| Compound | Symmetry | Theory | Result |
|---|---|---|---|
| O4 Pa1 Rb3 | P2/c, monoclinic | r2SCAN | electron density of states mass 11 m_e; effective density of conduction states at 300 K 9.6e+20 per cm³; distance to the next conduction band 0.01 eV; hole mass 3.2 m_e; hole density of states mass 4.7 m_e; effective density of valence states at 300 K 2.5e+20 per cm³ |
| GdTa3O9 | Pnma | HSE06 | computed band gap 4.3 eV |
| MoTeS | R3m | r2SCAN+rVV10 | bulk over shear modulus 1.53; longitudinal sound speed 3.81 km/s; transverse sound speed 2.25 km/s; mean sound speed 2.50 km/s; Debye temperature 268 K; minimum lattice thermal conductivity 0.60 W/(m K) |
| Cl6 Ni1 Np1 | P-31m, trigonal | r2SCAN+U+rVV10 | nearest neighbours (Ni–Cl) 2.43 Å; nearest neighbours (Np–Cl) 2.61 Å |
| Au1 Ca6 Zn5 | Cmmm, orthorhombic | r2SCAN | mean Bader basin volume (Ca) 15.1 Å³; mean Bader basin volume (Au) 37.6 Å³; mean Bader basin volume (Zn) 32.4 Å³ |
| BaMgRhZn2 | P4/mmm | r2SCAN | absorption of a small sphere in water (400 to 700 nm) 17 μm²/μm³; absorption of a small sphere in water (700 to 1350 nm) 14 μm²/μm³ |
| Br6 K1 Li1 Os1 | P-31c, trigonal | HSE06 | computed least direct gap 1.44 eV |
| B2 O6 Rb3 Y1 | P-3m1, trigonal | r2SCAN | volume 16 Å³/atom |